DFT results

a Si vacancy near the interface of SiO2 on Si0.5Ge0.5(001) strained to Si, 4.9 Å into the Si0.5Ge0.5 from interface 1, at a site bonded to 2 Ge + 2 Si by HSE06 (remark: one site in one model; shallow levels aren't counted; a nearby site is lower; a lower state of another sort isn't counted; a broken-symmetry spin state) → stable defect charge at E_F − E_V = 0, with E_V that of Si0.5Ge0.5 0.00 e, q(E_F = E_CBM), Si0.5Ge0.5 -2 e